Calculated properties

Calculations on H interstitial defect in the vicinity of the monoclinic HfO2(001)/a-SiO2 interface (4.7 Å into the monoclinic HfO2 from interface 1, bonded to 1 O at charge +1, bonded to 3 Hf at charge -1) with r2SCAN (remark: one site in one model; the same calculation in HSE06 missed its lab check) yield a thermodynamic transition level ε(+1/-1) referenced to the valence band maximum of monoclinic HfO2 of 3.23 eV.